First-principles data

compound	space group	case	theory	result
3R-NbS₂	R3m, #160	-	r2SCAN+rVV10	density of electronic states g(E) within roughly 0.4 eV on either side of the Fermi level 0.693 states/eV per atom
Hf₄ZrTiN₂	Cmmm, #65	2:2 superlattice	OFR2	density of electronic states g(E) within roughly 0.4 eV on either side of the Fermi level 0.595 states/eV per atom
CsCl-type PdAl	-	-	rev-vdW-DF2	density of electronic states g(E) within roughly 0.4 eV on either side of the Fermi level 0.319 states/eV per atom
Pd₃CuIn	C2/c, #15	-	r2SCAN+SOC	density of electronic states g(E) within roughly 0.4 eV on either side of the Fermi level 0.378 states/eV per atom
IrIn2Sn2	P4/nbm	2 + 2 superlattice	DFT (PBEsol)	density of electronic states g(E) within roughly 0.4 eV on either side of the Fermi level 0.464 states/eV per atom
Ni₂Cu	P-3m1, #164	-	r2SCAN+SOC	density of electronic states g(E) within roughly 0.4 eV on either side of the Fermi level 0.978 states/eV per atom; largest on-site spin moment 0.630 μ_B; maximum on-site orbital magnetic moment (absolute value) 0.045 μ_B
MoPdPt	Cmme, #67	2:2 superlattice	AM05	density of electronic states g(E) within roughly 0.4 eV on either side of the Fermi level 0.755 states/eV per atom
NbSeS	R3m, #160	1:1 superlattice	vdW-DF3-opt1	density of electronic states g(E) within roughly 0.4 eV on either side of the Fermi level 0.721 states/eV per atom